Computed values

We ran PBE on W$_4$FeCoB$_4$ (C2/m) and found that its average distance d$_{avg}$ from Fe to the 4 nearest atoms is 2.085 Å and its average distance d$_{avg}$ from Co to the 4 nearest atoms is 2.085 Å.